DFT results

C4H2N3O4Rb [P21/c]; DFT-r2SCAN; r2SCAN gap without SOC: 3.85 eV
Zr3Pd3Sb4 [I-43d], 121Sb Mössbauer spectroscopy; DFT-r2SCAN; chemical isomer shift of antimony with respect to InSb: 1.19 mm/s; antimony nuclear quadrupole coupling e²Qq: 5.08 mm/s; principal EFG component Vzz at the Sb site: -11.6 ×10²¹ V/m²; EFG asymmetry parameter η at the Sb site: 0.00
NiRu2Al3 [Cmmm]; DFT-r2SCAN; imaginary part of the interband dielectric function at 0.5 eV: 30; imaginary part of the interband dielectric function at 0.75 eV: 24; imaginary part of the interband dielectric function at 1 eV: 19; imaginary part of the interband dielectric function at 1.25 eV: 16; imaginary part of the interband dielectric function at 1.5 eV: 18; imaginary part of the interband dielectric function at 2 eV: 14
YMg4Ag [Pmma]; DFT-r2SCAN; spectral width of the hyperbolic regime: 0.00 eV; interband ε2 averaged over 800–2500 nm: 46